DFT results

According to r2SCAN on r2SCAN+rVV10 geometries, a free-standing HfO2 slab (parent phase: non-polar orthorhombic Pbcn, orientation: (001), cation layers: 2) (indexed on a 4.9 × 5.7 × 5.2 Å cell, bare) (remark: not checked against measurements) has a parent-crystal ΔE vs. bulk monoclinic (P21/c) of 92.7 meV per cation.
At the r2SCAN+rVV10 level, the reaction Sc(NH3)* + 3 F* → Sc vacancy + ScF3(NH3)(g) at a top Sc atom (originally bonded to 5 F) on (100) ScF3 at the fivefold site (1.62 nm² cell) (remark: not checked against measurements; the vacancy's form may be peculiar to r2SCAN+rVV10) shows an energy cost of releasing the etch product from the surface into the gas phase of 5.72 eV.